compound, space group, system, theory, remark, result
CaRu2GeP, No. 42, -, DFT-PBEsol, -, mean atomic volume 16.6 Å³ per atom
TaNb2Cr2Mo, No. 65, -1.2% isotropic strain within the (010) plane, DFT (r2SCAN), -, mean atomic volume 15.2 Å³ per atom
MnFeO3, No. 146, -, SevenNet-0 (machine-learned potential), -, mean atomic volume 10.7 Å³ per atom
Ba2AlGeP, No. 11, -, LAK, doubtful: it includes the strain energy of another functional's geometry, E_f -0.79 eV atom⁻¹
BaNi2Cd, No. 166, lattice fixed to that of BaRh2Cd, hybrid DFT (HSE06), -, lowest optical phonon frequency at Γ (imaginary shown as negative) 44.71 1/cm
Ba2SbNbO6, No. 12, -, DFT-PBEsol, -, VRH shear modulus G 37.82 GPa; E_Hill 103.8 GPa; Hill-averaged Poisson ratio 0.372; longitudinal wave speed c_L in a polycrystal 5.357 km/s; v_t (polycrystal) 2.421 km/s
HfScB4, No. 191, superlattice period 2 + 2, DFT (r2SCAN), -, average DOS within approximately ±0.4 eV of the Fermi level 0.189 states/eV per atom
Ru2PtIn, No. 139, -, SCAN, -, average DOS within approximately ±0.2 eV of the Fermi level 0.927 states/eV per atom; mean Fermi velocity ⟨v_F⟩ 3.150 10⁵ m/s